gaseous W(NH2)2⁺, quartet, cation of: diamidotungsten / B2GP-PLYP-D3(BJ)//ωB97X-D3(BJ) (remark: the doublet is spin-contaminated, so the true gap may differ much) / electronic energy of the doublet relative to the quartet 0.39 eV
gaseous AlCl(NH2), name: amidochloroaluminium / binary-encounter-Bethe (BEB) theory on Hartree-Fock orbitals with an ωB97M-V threshold (remark: not checked against measurements) / σ_max (total electron-impact ionization) 8.79 Å² / electron energy at the ionization cross section maximum 66 eV
a single Ru adatom on W(110) under 1.5% of biaxial compression / r²SCAN+rVV10 (remark: not checked against measurements) / activation energy for adatom hopping along the easiest direction 0.893 eV
glassy In2O3, In atom (bonded to 6 O at 2.10 to 2.36 Å), defect-free, melt-quenched sample 2 / LAK on r²SCAN geometries (remark: such values missed their lab check, which had only other elements; a learned potential made the glass) / ¹¹⁵In NQCC (C_Q) -156 MHz
amorphous indium gallium zinc oxide with an atomic ratio of In:Ga:Zn = 1:3:6, Ga atom (bonded to 4 O; 3.40 Å from the defect) at interstitial H (charge +1; as a hydroxyl; nearest metals Zn at 2.5 Å, Zn at 2.5 Å, Zn at 2.5 Å, In at 2.6 Å and Zn at 3.1 Å) / LAK on r²SCAN geometries (remark: such values missed their lab check; a learned potential made the glass) / ⁷¹Ga quadrupolar coupling constant C_Q -16.2 MHz
clean C54-TiSi2(001) surface, reaction Hf(NMe2)4 → Hf(NMe2)3* + NMe2* (Hf(NMe2)4 = tetrakis(dimethylamido)hafnium) at a full inhibitor layer of pyridine (bound by pyridine → C5H4N* + H*; 3.8 per nm²), 1.57 nm² slab cell, gas phase at 10 Pa / transition-state theory on r²SCAN+rVV10 (remark: not checked against measurements; an unconfirmed saddle; the inhibitors move aside, over an unknown barrier; the product can fall back, so it assumes a further step that takes 1 s; the slab has a lower form; with estimated vibrations) / log10 of the site-normalized net reaction rate in s⁻¹ at 150 °C, with competing channels neglected -31.7 / log10 of the site-normalized net reaction rate in s⁻¹ at 250 °C, with competing channels neglected -27.9 / log10 of the site-normalized net reaction rate in s⁻¹ at 350 °C, with competing channels neglected -26.4
slab model of the orthorhombic Pbcn Hf0.5Zr0.5O2 (010) surface (free-standing, 2 cation layers), hkl relative to a 4.9 Å × 5.7 Å × 5.2 Å cell, alternating Hf and Zr cation planes, unpassivated / HSE06 on r²SCAN+rVV10 geometries (remark: not checked against measurements; it may have no barrier to the lower form; only metastable; the k-mesh can miss a band edge) / bulk-based electron affinity of the surface with the higher vacuum level 0.13 eV / electron affinity from the bulk CBM at the surface with the lower vacuum level -0.19 eV
H⁻ + Si2H5⁺ ion-pair channel of gas-phase Si2H6 under electron impact / B2GP-PLYP-D3(BJ)//ωB97X-D3(BJ) (remark: not checked against measurements) / reaction threshold energy from thermochemistry at 0 K 10.73 eV
a-InZnO (In:Zn = 2:1), In atom (bonded to 6 O; 3.47 Å from the defect) at interstitial H (charge -1; as H on metal; nearest metals Zn at 1.6 Å, Zn at 1.7 Å, In at 3.0 Å, Zn at 3.3 Å and In at 3.4 Å) / LAK on r²SCAN geometries (remark: such values missed their lab check, which had only other elements; a learned potential made the glass; usually not the lowest form at this charge) / ¹¹⁵In NQCC (C_Q) -214 MHz
reaction H2O + Ti(OH)3(OTi(OH)3) → 2 Ti(OH)4 in aqueous solution, undissociated solutes at 1 mol L⁻¹ in pure water, no explicit solvent molecules / r²SCAN-D4/SMD//B3LYP-D4 (remark: checked against only a few measurements) / reaction free energy at 25 °C 14.1 kJ/mol
monoclinic HfO2 in P21/c, Br at the O position, O site type: 3 × Hf at mean 2.08 Å, spin polarization 0 μB at q = +1 and 1 μB at q = 0 / HSE (remark: such values missed their lab check) / reorganisation energy λ for q = +1, starting at the q = 0 equilibrium geometry 0.94 eV / Huang–Rhys factor S for relaxation in charge state +1 from the geometry of charge state 0 24 / ħω_eff, charge state q = +1, along the +1/0 configuration coordinate 32 meV / ħω_eff, charge state q = 0, along the +1/0 configuration coordinate 29 meV
a-InGaZnO4 model prepared by cooling at 270 K/ps, O atom (bonded to 2 Ga and 1 Zn; 1.92 Å from the defect) at interstitial H (charge +1; as a hydroxyl; nearest metals Zn at 2.4 Å, Zn at 2.6 Å, In at 2.7 Å, Ga at 3.0 Å and In at 3.0 Å) / LAK on r²SCAN geometries (remark: such values missed their lab check; a learned potential made the glass; includes a lasting rearrangement of the glass) / C_Q(¹⁷O) 3.75 MHz
clean Ru(0001), reaction phenol → C6H5O* + H* (by C-H scission), 1.01 nm² supercell / RPBE//r²SCAN+rVV10 (remark: not checked against measurements) / reaction energy from the separated reactants to the adsorbed products -0.15 eV
Ni adatom on free-standing graphene with a H-passivated six-atom pore (one ring missing), one H on each of the 6 rim atoms, TS for passing through the sheet / r²SCAN+rVV10 / normal distance to the central plane of the 2D layer 0.37 Å / Bader charge on the Ni atom 0.39 e / Hirshfeld atomic spin moment, Ni 0.35 μB / total spin moment M_tot 0 μB / closest Ni–H distance 1.73 Å / closest Ni–C distance 1.90 Å
gas-phase dissociation SiMe3(CF3) → SiMe3 + CF3 / B2GP-PLYP-D3(BJ)//ωB97X-D3(BJ) (remark: not checked against measurements) / BDE at 0 K 3.93 eV
AlN(10-10) slab with a single H adsorbed on every top-layer N and a single NH2 on every top-layer Al, band of the Al-N stretch of NH2 bonded to Al (mixed with the motion of the slab's own bonds; the lower in wavenumber of 2 such; 2 modes per cell) at the reacting site before the step N-H* + Hf(NMe2)4 → N-Hf(NMe2)3* + HNMe2, cell area 0.9 nm² / GGA-PBEsol (remark: not checked against measurements; rough, from few k-points) / IR intensity per cell summed over both in-plane directions 1.1 km/mol